Simulation summary

Calculations on a Ca atom occupying a Ti lattice site (CaTi) in anatase TiO₂ (I4₁/amd, #141) with DFT (r2SCAN) yield a nearest-neighbor Ca-O distance (charge state +2) of 2.11 Å and a Ca off-site displacement, q = +2 of 0.10 Å.

Calculations on *CH₂C(O)NC → *CHC(O)NC + *H over Ru(101̄5) with harmonic transition-state theory on rev-vdW-DF2 (remark: this method missed its lab check on barriers) yield a log10 k_fwd (s⁻¹) at 200 °C of 6.2, a log10 k_fwd (s⁻¹) at 300 °C of 7.3, a log10 k_fwd (s⁻¹) at 400 °C of 8.1 and a lg(k_rev/s⁻¹) at 300 °C, site-normalised, unit coverages of 7.5.

With LAK on r2SCAN geometries, we obtain for an In atom (with a share of the trapped electrons; neighbours O at 2.15, 2.17, 2.18, 2.22 and 2.29 Å; nearest metal In at 2.94 Å; 1.89 Å from the defect) at an O vacancy holding one H (charge -1; as H on metal; the missing O was bonded to 2 In and 2 Zn; nearest metals In at 1.6 Å, In at 1.9 Å, In at 2.5 Å, Zn at 2.5 Å and Zn at 2.8 Å) in amorphous In-Ga-Zn oxide (In:Ga:Zn = 5:1:6) (remark: such values missed their lab check, which had only other elements; a learned potential made the glass; it may ionize in a larger cell; metals trap two of the electrons, and in HSE06 such forms are almost never as stable as charge +1; includes a lasting rearrangement of the glass) a ¹¹⁵In quadrupolar coupling constant C_Q of 96 MHz and an EFG asymmetry parameter η of 0.65.

Calculations on the reaction Al(acac)Cl2* → Al(acac)Cl* + Cl* on Al/Rh-terminated RhAl(110) (acac: acetylacetonate) with r2SCAN+rVV10//rev-vdW-DF2 (remark: this method puts whole depositions too far uphill) yield a reaction energy with each species adsorbed separately of -0.25 eV.

Calculations on CCHCHC(O)CHC adsorbed on Mo(110) with r2SCAN+rVV10//rev-vdW-DF2 (remark: the same calculation in rev-vdW-DF2 missed its lab check) yield an E_f [CH₄(g)/H₂O(g)/H₂(g) reference] of 4.86 eV.

Calculations on the gas-phase dissociation Mo(iPrCp)2H2⁻ → Mo(iPrCp)2H⁻ + H with ωB97M-V//ωB97X-D3(BJ) (remark: not checked against measurements; the ion is at best metastable) yield a dissociation energy at 0 K of 1.68 eV.

With scalar-relativistic r2SCAN, we obtain for a pair of neutral Ge and Ba atoms in vacuum (lowest-lying electronic state obtained) a highest occupied molecular orbital energy at a separation of 0.7 Å of -3.87 eV, a highest occupied molecular orbital energy at a separation of 0.8 Å of -3.66 eV, a highest occupied molecular orbital energy at a separation of 0.9 Å of -3.77 eV, a highest occupied molecular orbital energy at a separation of 1 Å of -3.91 eV, a highest occupied molecular orbital energy at a separation of 1.1 Å of -3.99 eV and a highest occupied molecular orbital energy at a separation of 1.2 Å of -4.01 eV.

Calculations on Ca-doped SrHfO₃ perovskite (6 Ca replacing Sr per 8 f.u.) (one special quasirandom structure, stress-free) with DFT (LDA) (remark: not checked against measurements) yield an energy with respect to 0.25 SrHfO₃ + 0.75 CaHfO₃ in their perovskite phases of 37.9 meV per formula unit.

With one-shot HSE06 on r2SCAN+rVV10 orbitals and geometries, we obtain for an unsupported (101) nanosheet comprising 8 cationic layers of t-ZrO₂ (P42/nmc) (top and bottom surfaces each with 4 H₂O added per 45 Å², Miller indices of the 3.6 × 3.6 × 5.2 Å cell) (remark: the same calculation in r2SCAN+rVV10 missed its lab check) a surface energy γ (mean of both faces, relative to the crystal and free H2O at 0 K) of -0.17 J m-2 and a reaction energy per H₂O taken up by the bare film (negative if exothermic) of -0.947 eV.

Calculations on Hf on In's site in zinc-blende InP (F-43m) with hybrid DFT (HSE06) (remark: this method missed its lab check) yield a most positive stable charge of 1 e and a q_min (lowest stable charge state) of 0.00 e.

Calculations on a W atom occupying a Si lattice site (WSi) in 4H-SiC (4H, Si(k) site, q = +2) with HSE06 (partly with r2SCAN force constants) + T-matrix (remark: not checked against measurements; the defect's scattering is probably a little low; a weak resonance can come from the cell's size; from a small supercell, whose images affect the defect strongly) yield a frequency of resonant phonon scattering of 3.7 THz.

Calculations on a Zn atom (bonded to 4 O at 1.92 to 2.05 Å) in amorphous indium zinc oxide with an atomic In:Zn ratio of 1:3 (quenched sample no. 3, free of defects) with r2SCAN with semicore states (remark: such values missed their lab check; a learned potential made the glass) yield a zinc-67 quadrupolar coupling C_Q of 27.7 MHz.

With CCSD(T)//ωB97X-D3(BJ), we obtain for the gas-phase dissociative electron attachment e⁻ + GaCl(OEt) → GaCl⁻ + OEt (remark: not checked against measurements; a structure keeps a stray imaginary mode) a thermochemical threshold Eth(0 K) of 1.33 eV.

Calculations on the gas-phase dissociative ionization e⁻ + Sn(NHMe)(NEtMe) → Sn(NEtMe) + NHMe⁺ (rearranged) + 2 e⁻ with ωB97M-V//ωB97X-D3(BJ) (remark: not checked against measurements) yield a thermochemical threshold Eth(0 K) of 8.83 eV.

Calculations on the transition structure for gas-phase silyl-group transfer between InCl₃ and SiH₄ to form In(SiH₃)Cl₂ and HCl (along the singlet reaction coordinate) with ωB97X-D3(BJ) yield a breaking In–Cl bond length of 2.55 Å, an In-Cl Mayer bond order (breaking bond) of 0.54, a breaking H–Si bond length of 1.91 Å, a H-Si Mayer bond order (breaking bond) of 0.31, a length of the developing indium–silicon bond of 2.70 Å and a Mayer's bond order for the nascent indium-silicon bond of 0.58.

Calculations on the reaction O-H* + AlMe2(OiPr) → O-AlMe(OiPr)* + CH4 (first ligand exchange) on amorphous InGaZnO₄ with a surface OH density of 6.9 nm⁻² (1.16 nm² surface cell) with HSE06-D3(BJ)//r2SCAN+rVV10 (remark: one patch of a glass that a learned potential made) yield a theoretical thin-slab Eg including surface states prior to reaction of 3.01 eV, a highest occupied level of the slab relative to the vacuum level before the reaction of -6.69 eV, a pre-reaction slab LUMO (vs. vacuum) of -3.68 eV, a theoretical E_gap (thin slab, incl. surface states, after reaction, any gas product removed) of 2.94 eV, a vacuum-referenced highest occupied level of the reacted slab once any volatile product has desorbed of -6.57 eV and a slab LUMO energy relative to vacuum after the reaction step (any gaseous product removed) of -3.63 eV.

With PBE0-D3(BJ)//ωB97X-D3(BJ), we obtain for AlCl(AsH₃) → Al(AsH₃) + Cl (gas phase) (remark: not checked against measurements) a bond cleavage energy at 0 K of 4.90 eV.

Calculations on an O atom (neighbours Ga at 1.80 Å (which has 4 O), Ga at 1.85 Å (4 O); 2.67 Å from the defect) at an O vacancy (charge +1; the missing O was bonded to 3 Ga; nearest metals Ga at 1.5 Å, Ga at 1.8 Å, Ga at 2.3 Å, Ga at 3.2 Å and Ga at 3.3 Å) in amorphous Ga2O3 with DFT (r2SCAN) (remark: a learned potential made the glass; this form is never the stable one in HSE06) yield a s contribution to the local spin moment in the PAW sphere of 0.005 electrons and an on-site p spin magnetisation within the PAW radius of 0.111 electrons.

With r2SCAN ΔSCF on r2SCAN+rVV10 geometries, we obtain for a Cl atom (in Cl2OP; bonded to P, and to Cu of the surface) of reacted POCl3 (split into Cl2OP (on Cu) and Cl (on Cu)) on clean Cu(111) (adsorbate coverage of 1.14 per nm²) (remark: not checked against measurements; other products may be lower) a ΔBE(Cl 2p3/2) vs. Cl bonded to P in POCl₃(g) (adsorbate-free surface work function Φ added) of -3.61 eV, a ΔBE_initial(Cl 2p3/2) vs. Cl bonded to P in POCl₃(g), with Φ of the adsorbate-free surface added of -0.59 eV and a final-state contribution to the Cl 2p3/2 core-level shift relative to Cl bonded to P in gas-phase POCl₃, with the work function of the adsorbate-free surface added of -3.02 eV.

Calculations on a C atom (bonded to H, 2 C and Pt, and to Ti of the surface) of intact adsorbed Pt(MeCp)Me3 on pristine (001) facet of C54-type TiSi₂ (adsorbate coverage of 0.64 per nm²) with RPBE ΔSCF on r2SCAN+rVV10 geometries (remark: its lab check passed, but had no case like this; the thin slab distorts; the surface is metastable, as it has a lower form; partly dissociated, with a bond stretched by over 18%; at best metastable, as a reacted form is lower) yield a C 1s core-level binding energy relative to EF (calibrated against one experimental peak) of 284.44 eV.

Calculations on a N monovacancy (VN) in wurtzite AlN (charge +2, spin 1/2, about C3v symmetry, nucleus: N with 4 Al at 1.83 to 1.92 Å, 1.83 Å from the atom with the most spin, mean of 6 alike) with DD-PBE0 on HSE06 geometries yield an a_iso(¹⁴N) of 3.43 MHz, a dipolar hyperfine coupling T of ¹⁴N (A∥ = A_iso + 2T) of 1.01 MHz, a ¹⁴N nuclear quadrupole coupling constant of 0.42 MHz and a spin-up minus spin-down electron count in the atom's Voronoi cell of 0.019 electrons.

Calculations on an isolated pair of neutral Ru and Pb atoms (lowest electronic state found, classical scattering by the repulsive part of the potential, by centre-of-mass energy) with scalar-relativistic PBE0 (remark: not checked against measurements) yield a transport cross-section σtr at E = 100 eV of 5.69 Å², a transport cross-section σtr at E = 300 eV of 3.70 Å², a transport cross-section σtr at E = 1000 eV of 2.12 Å² and a transport cross-section σtr at E = 3000 eV of 1.19 Å².

With rev-vdW-DF2, we obtain for SiCl₂N(C(CH₃)(NCH₃))(CH₃) adsorbed on a silicon-terminated CoSi₂(111) slab a sum of net atomic Bader charges over the adsorbate of -0.32 e, a change in work function due to adsorption of one adsorbate per 1.12 nm² of -0.98 eV and a highest harmonic vibrational frequency of the adsorbate of 3079 cm-1.

With harmonic transition-state theory on rev-vdW-DF2, we obtain for the reaction CH2NH2* → CH2NH* + H* on Si-terminated ZrSi2(021) (axes c < a < b) (remark: this method missed its lab check on barriers) a log10 k_fwd (s⁻¹) at 200 °C of 1.5, a log10 k_fwd (s⁻¹) at 300 °C of 3.5, a log10 k_fwd (s⁻¹) at 400 °C of 5.0 and a lg(k_rev/s⁻¹) at 300 °C, site-normalised, unit coverages of 3.2.

Calculations on the reaction O-H* + MoO2Cl2 → O-MoO2Cl* + HCl on amorphous HfO₂ with 6.7 OH/nm² (1.19 nm² surface unit cell) with ωB97M-V//r2SCAN+rVV10 (remark: not checked against measurements; one patch of a glass that a learned potential made) yield an adsorbed-product state energy with respect to the isolated reactants of -1.26 eV, a reaction energy between isolated reactants and isolated products of -0.99 eV and a desorption energy of the gaseous by-product of 0.28 eV.

With CCSD(T)//ωB97X-D3(BJ), we obtain for the gas-phase ligand exchange SiH2I2 + Zn(C2H5)2 → SiH2ICH2CH3 + Zn(C2H5)I (remark: not checked against measurements) a heat of reaction ΔH at 298 K of -113.2 kJ mol⁻¹.

Calculations on RhZn13 (C2/m) with r2SCAN+rVV10//rev-vdW-DF2 (remark: not checked against measurements) yield a Gibbs free energy of formation at 200 °C (harmonic approximation) of -0.136 eV/atom, a Gibbs free energy of formation at 300 °C (harmonic approximation) of -0.135 eV/atom and a Gibbs free energy of formation at 400 °C (harmonic approximation) of -0.134 eV/atom.

Calculations on Si–O bond scission in aqueous SiF₃-OSi(OH)₃, a molecular model of SiO₂, by H2O with the aid of HF (associative attack at 1 molar etchant, with 3 more water molecules included explicitly) with ωB97M-V/SMD//B3LYP-D4 (remark: this method missed its lab check; the change with temperature is unreliable) yield a Gibbs free energy barrier at 80 °C (largest rise from the reactants or any preceding minimum, including off-path minima) of 54.9 kJ mol⁻¹ and a log10 of the Eyring rate constant per bond (s⁻¹) at 80 °C and 1 M etchant of 4.7.

With r2SCAN ΔSCF on r2SCAN+rVV10 geometries, we obtain for a C atom (in C6H15NSi; bonded to 3 H and C; one of 4 alike) of reacted SiH3(NiPr2) (split into C6H15NSi (on Co) and 2 × H (on Co)) on clean Co(0001) (adsorbate coverage of 1.19 per nm²) (remark: not checked against measurements; other products may be lower) an initial-state part of the C 1s XPS chemical shift relative to carbon with 3 H and one C as bonded neighbors in SiH₃(NiPr₂) vapor (work function of the surface before adsorption added) of 1.17 eV.

Calculations on a Si vacancy near the interface of pseudomorphic Si0.75Ge0.25 on Si(001) (2.0 Å into the Si from interface 1, at a site bonded to 4 Si) with hybrid DFT (HSE06) (remark: one site in one model) yield a net magnetic moment (spin only) in charge state -2 of 0.00 μ_B and a smallest Si-Si interatomic distance across the vacant site (charge state -2) of 2.57 Å.

Calculations on Na adatom on free-standing 1H-WS₂ monolayer with a WS_6 vacancy, one W removed with all six nearest S with HSE06+rVV10 on r2SCAN+rVV10 geometries (remark: not checked against measurements; may not be converged; the empty opening is metastable; assumes that the spin changes freely; leaving the opening costs more) yield a through-sheet diffusion barrier from where the atom lands of 0.06 eV and a penetration barrier through the sheet from the most stable site of 0.29 eV.

With r2SCAN+rVV10, we obtain for the reaction Mg-O + H2O → Mg-OH + H-O of one molecule with one Mg-O bond in MgSiO₃ with an amorphous structure (at one 1.99 Å bond picked as typical, with the attacked Mg bonded to 5 O, and the leaving O to 1 Si and 2 Mg at angles of 121° and 145° to the bond, with the molecule beside it, before it reacts) (remark: a learned potential made the glass; other bonds change too) a Bader charge on the attacked Mg atom of 1.71 e, a Bader charge q(O) of the leaving atom of -1.62 e, a Bader charge of the oxygen from the molecule of -1.35 e and a Bader charge of the transferred hydrogen of 0.66 e.